Computed values

PtPd4 (I4/m, #87) / r2SCAN / size of the spin moment per palladium atom with spin-orbit interaction included 0.32 Bohr magnetons / size of the spin moment per platinum atom with spin-orbit interaction included 0.43 Bohr magnetons / total spin magnetic moment with spin-orbit coupling 1.62 μB per formula unit
NpRb3F6 (P21/c, #14) / r2SCAN / size of the spin moment per neptunium atom with spin-orbit interaction included 3.30 Bohr magnetons / total spin magnetic moment with spin-orbit coupling 3.88 μB per formula unit
Ir2Ni4Co (C2/m, #12) / r2SCAN / size of the spin moment per cobalt atom with spin-orbit interaction included 2.03 Bohr magnetons / size of the spin moment per nickel atom with spin-orbit interaction included 0.78 Bohr magnetons / size of the spin moment per iridium atom with spin-orbit interaction included 0.64 Bohr magnetons / total spin magnetic moment with spin-orbit coupling 6.12 μB per formula unit
Hf2Ta5Co6 (R-3m) / r2SCAN / size of the spin moment per cobalt atom with spin-orbit interaction included 1.04 Bohr magnetons
Eu3Rh4Pb13 (Pm-3n) / r2SCAN / size of the spin moment per europium atom with spin-orbit interaction included 6.86 Bohr magnetons / total spin magnetic moment with spin-orbit coupling 6.88 μB per formula unit
PuSrGe (P4/nmm, #129) / r2SCAN / size of the spin moment per plutonium atom with spin-orbit interaction included 5.14 Bohr magnetons / size of the spin moment per germanium atom with spin-orbit interaction included 0.18 Bohr magnetons / total spin magnetic moment with spin-orbit coupling 5.87 μB per formula unit
Cs4Y3USe8 (R-3m) / r2SCAN+rVV10 / size of the spin moment per uranium atom with spin-orbit interaction included 2.53 Bohr magnetons / total spin magnetic moment with spin-orbit coupling 2.88 μB per formula unit
NpTlKCl6 (P-31c, #163) / r2SCAN+rVV10 / size of the spin moment per neptunium atom with spin-orbit interaction included 2.72 Bohr magnetons / total spin magnetic moment with spin-orbit coupling 2.87 μB per formula unit
Pt3Pd2Co2 (C2/m, #12) / r2SCAN / size of the spin moment per cobalt atom with spin-orbit interaction included 2.26 Bohr magnetons / size of the spin moment per palladium atom with spin-orbit interaction included 0.21 Bohr magnetons / size of the spin moment per platinum atom with spin-orbit interaction included 0.33 Bohr magnetons / total spin magnetic moment with spin-orbit coupling 5.65 μB per formula unit
PtK2FrO2 (Pnnm, #58) / r2SCAN / size of the spin moment per platinum atom with spin-orbit interaction included 0.33 Bohr magnetons / size of the spin moment per oxygen atom with spin-orbit interaction included 0.18 Bohr magnetons / total spin magnetic moment with spin-orbit coupling 0.84 μB per formula unit
Co9WVTi (R3m, #160) / r2SCAN / size of the spin moment per titanium atom with spin-orbit interaction included 0.51 Bohr magnetons / size of the spin moment per vanadium atom with spin-orbit interaction included 1.13 Bohr magnetons / size of the spin moment per tungsten atom with spin-orbit interaction included 0.34 Bohr magnetons / total spin magnetic moment with spin-orbit coupling 5.79 μB per formula unit
AlY3Te (C2/m, #12) / r2SCAN+rVV10 / size of the spin moment per yttrium atom with spin-orbit interaction included 0.10 Bohr magnetons
Zn3CaFr2F12 (R-3m, #166) / r2SCAN / size of the spin moment per zinc atom with spin-orbit interaction included 0.23 Bohr magnetons / total spin magnetic moment with spin-orbit coupling 1.99 μB per formula unit
SnPdNaO4 (Imma, #74) / r2SCAN / size of the spin moment per palladium atom with spin-orbit interaction included 0.52 Bohr magnetons
TiCoRuSn (F-43m) / r2SCAN / size of the spin moment per cobalt atom with spin-orbit interaction included 1.44 Bohr magnetons / size of the spin moment per ruthenium atom with spin-orbit interaction included 0.17 Bohr magnetons
PuMg2N3 (Pnma, #62) / r2SCAN / size of the spin moment per plutonium atom with spin-orbit interaction included 2.57 Bohr magnetons / size of the spin moment per nitrogen atom with spin-orbit interaction included 0.11 Bohr magnetons